Computed values

Within LDA, TiO2:Al,Ta (α-PbO2 type, 1 Al_Ti + 1 Ta_Ti per 8 f.u.) (lowest-energy configuration found, zero stress) (remark: the same calculation in r2SCAN+rVV10 missed its lab check; these methods wrongly put other TiO2 phases below rutile; the α-PbO2-type cell's phonons weren't tested) is found to have a total energy referenced to the rutile polymorph of -32.3 meV per formula unit.
anatase TiO2 with 1 Sr for Ti and 2 interstitial H in 16 formula units (lowest arrangement found, stress-free) was studied in LDA (remark: the same calculation in r2SCAN+rVV10 missed its lab check; the rutile cell can't hold a distortion that may lower it; these methods wrongly put other TiO2 phases below rutile), where its total energy referenced to the rutile polymorph equals -40.6 meV per formula unit.
an α-PbO2-type TiO2 supercell (8 formula units) containing 3 Ce on the Ti sublattice (single quasi-random supercell, zero stress) was studied in HSE06 on r2SCAN+rVV10 geometries (remark: the same calculation in r2SCAN+rVV10 missed its lab check; the α-PbO2-type cell is partly reconstructed; these methods wrongly put other TiO2 phases below rutile; the α-PbO2-type cell's phonons weren't tested), where its total energy referenced to the rutile polymorph equals -45.5 meV per formula unit.
Within HSE06 on r2SCAN+rVV10 geometries, TiO2:In,Ta (α-PbO2 type, 4 In_Ti + 4 Ta_Ti per 8 f.u.) (lowest-energy configuration found, zero stress) (remark: the same calculation in r2SCAN+rVV10 missed its lab check; these methods wrongly put other TiO2 phases below rutile; the α-PbO2-type cell's phonons weren't tested) is found to have a total energy referenced to the rutile polymorph of -131.0 meV per formula unit.
anatase TiO2 co-doped with 1 P on Ti and 1 N on O sites per 8 formula units (lowest-energy configuration found, zero stress) was studied in r2SCAN+rVV10 (remark: this method missed its lab check; these methods wrongly put other TiO2 phases below rutile), where its total energy referenced to the rutile polymorph equals -36.3 meV per formula unit.
Within HSE06 on r2SCAN+rVV10 geometries, Al-doped anatase TiO2 with 4 Al substituting for Ti and 2 oxygen vacancies per 12 formula units (lowest-energy configuration found, zero stress) (remark: the same calculation in r2SCAN+rVV10 missed its lab check; these methods wrongly put other TiO2 phases below rutile) is found to have a total energy referenced to the rutile polymorph of -170.3 meV per formula unit.
Within r2SCAN+rVV10, anatase TiO2 co-doped with 2 Ga and 1 Mo on Ti sites per 8 formula units (lowest-energy configuration found, zero stress) (remark: this method missed its lab check; these methods wrongly put other TiO2 phases below rutile) is found to have a total energy referenced to the rutile polymorph of 42.1 meV per formula unit.
anatase TiO2 co-doped with 1 Bi on Ti and 1 F on O sites per 8 formula units (lowest-energy configuration found, zero stress) was studied in GGA-PBEsol (remark: the same calculation in r2SCAN+rVV10 missed its lab check; these methods wrongly put other TiO2 phases below rutile), where its total energy referenced to the rutile polymorph equals -76.2 meV per formula unit.